Calculated properties

[r2SCAN+D3] CdI2-type HfSe2: volume = 25.2 Å³/atom
[DFT-PBE] orthorhombic ScNiAlSi [Cmc21]: volume = 14.9 Å³/atom
[DFT (r2SCAN)] triclinic Os3Sb2As4 [P-1], nonmagnetic calculation: volume = 18.6 Å³/atom
[r2SCANh] RbMg2Se2Br [Pmc21]: volume = 30.3 Å³/atom